{"compound": "AuPt/hafnium oxide", "method": "r²SCAN", "remark": "a learned potential made the glass", "work function of the separated electrode [eV]": 5.29, "rigid work of separation [J m⁻²]": 1.14}